CoAl$_3$ (R$\bar{3}$m) was studied in r²SCAN, where its net magnetization equals 0.21 μ_B/atom.